First-principles data

DFT-r2SCAN gives F_O in a-InGaZnO4 (cooling rate 3 K/ps) (host O site with Zn/Ga/In/In neighbours originally at 1.96/2.02/2.19/2.26 Å) (remark: a learned potential made the glass; not checked against measurements; one site in one model) an O-vacancy filling reaction energy vs. ½F2 (q_empty = 0, q_filled = +1, EF at CBM, favorable below zero) of -5.00 eV and an O-vacancy filling reaction energy vs. ½F2 (q_empty = +2, q_filled = +1, EF at CBM, favorable below zero) of -4.06 eV.